{"formula": "clean (111) surface of copper", "case": "reaction [C2F3O2]* + HfCp(NMe2)3 → NMe2* + [C2F3O2]Hf(C5H5)(NMe2)2* (HfCp(NMe2)3 = (cyclopentadienyl)tris(dimethylamido)hafnium) at a full inhibitor layer of CF3COOH (bound by CF3COOH → C2O2F3* + ½ H2; 6.1 per nm²), less one molecule per cell,, 1.48 nm² supercell", "xc": "optB88-vdW//r²SCAN+rVV10", "remark": "not checked against measurements; from a constrained structure, not a true saddle; the adsorbed precursor is ionized, so this holds only at about one per cell", "activation barrier (from the adsorbed state) [eV]": 1.81}
{"formula": "gas-phase dissociation Sn(OH)(Me-amd)⁺ → Sn(Me-amd) + OH⁺", "case": "Me-amd: N,N'-dimethylacetamidinato", "xc": "ωB97M-V//ωB97X-D3(BJ)", "remark": "not checked against measurements", "dissociation energy at 0 K [eV]": 9.49}
{"formula": "nickel on the nitrogen site in freestanding monolayer h-BN", "xc": "HSE06", "remark": "such sites, shapes and spins missed their lab check", "net spin moment (charge -1) [μB]": 0.0, "distance from the Ni atom to its nearest neighbour, B (charge -1) [Å]": 1.90, "Bader charge of the Ni atom (charge -1) [e]": -0.70}
{"formula": "*SiI(CH3)3 → *Si(CH3)3 + *I over Mo(110)", "xc": "harmonic transition-state theory on r²SCAN+rVV10//rev-vdW-DF2", "remark": "the same calculation in rev-vdW-DF2 missed its lab check on barriers", "log10 of the forward rate constant in s⁻¹ (200 °C)": 10.9, "log10 of the forward rate constant in s⁻¹ (300 °C)": 11.1, "log10 of the forward rate constant in s⁻¹ (400 °C)": 11.3, "log10 of the backward rate constant in s⁻¹ (300 °C, per site at unit coverages)": -5.6, "log10 of the reaction probability per collision from the gas (300 °C)": 0.0}
{"formula": "(111)/(110) interphase boundary between fcc rhodium and CsCl-structure RuAl", "case": "layers bottom-up, 10:5 surface cells, max. strain 2.5%, close-packed directions parallel", "xc": "PBEsol", "remark": "the same calculation in r2SCAN missed its lab check; an idealized interface", "work of adhesion (between the lower Rh and the upper RuAl) [J/m²]": 4.76}
{"formula": "hexagonal Ti5Si3 (pentatitanium trisilicide)", "sg": "P63/mcm", "case": "Mo diffusion via vacancies, on the Ti sublattice, in a pair with one Ti vacancy", "xc": "r²SCAN", "remark": "not checked against measurements; a lower path may be missing; activation energies built on it missed their lab check", "migration barrier (along [001]) [eV]": 3.19, "upper bound on the migration barrier (in all three dimensions) [eV]": 4.34, "top of the highest hop in which the guest moves (above the lowest guest-vacancy pair) [eV]": 2.93}
{"formula": "diamond cubic silicon", "case": "Au at a substitutional site paired with the H interstitial, spin magnetic moments of 2 and 1 μB in charge states 0 and -1, respectively", "xc": "HISS", "remark": "the spin is unsure; one vibration describes it poorly; such values missed their lab check", "Huang Rhys factor (charge 0, from the geometry of charge -1)": 9.3, "effective phonon energy (charge 0, along the 0/-1 configuration coordinate) [meV]": 25, "Huang Rhys factor (charge -1, from the geometry of charge 0)": 12, "effective phonon energy (charge -1, along the 0/-1 configuration coordinate) [meV]": 17, "emission width at 0 K (electron capture at charge 0) [eV]": 0.06, "emission width at 0 K (hole capture at charge -1) [eV]": 0.08}
{"formula": "ZnCl2⁻ formation from gaseous ZnCl2(NH3) by electron-induced dipolar dissociation with loss of NH3⁺", "xc": "B2GP-PLYP-D3(BJ)//ωB97X-D3(BJ)", "remark": "not checked against measurements", "thermochemical threshold energy at 0 K [eV]": 9.82}
{"formula": "NaCl-type MgO–BeO superlattice with (111) orientation", "case": "1 and 1 cation planes in turn, stress-free, space group R32, pseudocubic axes a ≤ b ≤ c", "xc": "PBEsol", "remark": "the same calculation in PBEsol on the r2SCAN+rVV10 structure missed its lab check; the rock-salt cell is probably only metastable; the structure is a saddle, not a minimum", "optical permittivity along a": 3.42, "optical permittivity along b": 3.42, "optical permittivity along c": 3.42}
{"formula": "model native oxide of Mo: a-MoO3, 4.1 OH nm⁻²", "case": "MoO2Cl2 adsorbed on a full inhibitor layer of 3-hexyne (bound by hexyne + H* → C6H11*; 2.7 per nm²), 1.46 nm² supercell", "xc": "rev-vdW-DF2//r²SCAN+rVV10", "remark": "not checked against measurements; one patch of a glass that a learned potential made", "molecular adsorption energy (negative if bound) [eV]": -0.57}
{"formula": "zinc-blende InP", "sg": "F-43m", "case": "interstitial P, charge 0, spin 1/2, about Cs symmetry, nucleus: In with 5 P at 2.53 to 2.93 Å, 2.93 Å from the atom with the most spin, mean of 2 alike", "xc": "HSE06", "net spin on the atom (in its Voronoi cell) [electrons]": 0.014, "net s spin on the atom (in its PAW sphere) [electrons]": -0.002, "net p spin on the atom (in its PAW sphere) [electrons]": -0.009, "net d spin on the atom (in its PAW sphere) [electrons]": 0.021}
{"formula": "the reaction CHC* → CH* + C* on Al/Ni-terminated NiAl(110)", "xc": "r²SCAN+rVV10//rev-vdW-DF2", "remark": "not checked against measurements", "reaction energy (each species adsorbed separately) [eV]": 0.29}
{"formula": "the reaction cyclo[C(CH(CH3)2)CH(O)CHC(CH2)CHCH]* → cyclo[C(C(CH3)2)CH(O)CHC(CH2)CHCH]* + H* on Ru(0001)", "xc": "harmonic transition-state theory on r²SCAN+rVV10//rev-vdW-DF2", "remark": "the same calculation in rev-vdW-DF2 missed its lab check on barriers", "log10 of the forward rate constant in s⁻¹ (200 °C)": 6.1, "log10 of the forward rate constant in s⁻¹ (300 °C)": 7.3, "log10 of the forward rate constant in s⁻¹ (400 °C)": 8.2, "log10 of the backward rate constant in s⁻¹ (300 °C, per site at unit coverages)": 5.8}
{"formula": "P at the Σ3 (111)[1-10] symmetric tilt grain boundary (coherent twin) in fcc Ir", "case": "substituting for Ir, 1.3 solute atoms per nm²", "xc": "r²SCAN", "shortest P-Ir distance [Å]": 2.39, "Bader charge of the P solute [e]": 0.16, "expansion normal to the boundary, relative to the clean one [Å]": 0.00}
{"formula": "neon–titanium neutral-atom pair in isolation", "case": "collision treated classically, repulsive wall only, lowest state found, as a function of relative translational energy", "xc": "scalar-relativistic PBE0", "remark": "not checked against measurements", "momentum-transfer cross section (at 100 eV) [Å²]": 2.55, "momentum-transfer cross section (at 300 eV) [Å²]": 1.36, "momentum-transfer cross section (at 1000 eV) [Å²]": 0.655, "momentum-transfer cross section (at 3000 eV) [Å²]": 0.277}
{"formula": "clean (100)-oriented TiN surface", "case": "reaction SiMe2Cl2 → SiMe2Cl* + Cl* (SiMe2Cl2 = dichlorodimethylsilane), supercell area 1.16 nm², p_gas = 10 Pa", "xc": "transition-state theory on r²SCAN+rVV10", "remark": "this method missed its lab check on sticking probabilities; a lower path may exist", "Arrhenius activation energy of the reaction from the adsorbed state (250 °C) [eV]": 0.20, "log10 of the prefactor of the reaction from the adsorbed state in s⁻¹ (250 °C)": 12.8, "log10 of the rate constant of the reaction from the adsorbed state in s⁻¹ (250 °C)": 10.9, "log10 of the reverse rate constant in s⁻¹ (250 °C)": 9.2, "log10 of the forward rate per site in s⁻¹, ignoring the reverse reaction (250 °C)": 4.3}